evGW0@r2SCAN gives KNaTiF₆ (P312) (+1% (10-10) biaxial strain) a theoretical band gap E_g of 11.1 eV.